With LDA on r²SCAN geometries, we obtain for glide on (110) with slip vector 1/2[1-11] in RuAl (No. 221) (under 2% tensile biaxial strain in the plane) (remark: not checked against measurements) a γ_usf with in-plane atomic positions held fixed and relaxation along the plane normal of 1109 mJ/m² and a GSFE at full slip (normal relaxation only) of 791 mJ/m².